{"formula": "ordered Na0.25Li1.75O", "sg": "Imm2", "xc": "MACE-MPA-0+D3(BJ) (machine-learned potential)", "remark": "doubtful: the cell and its end members may not have kept one structure", "energy of mixing from Li2O and Na2O in the P42/mnm structure [meV/atom]": 28.43}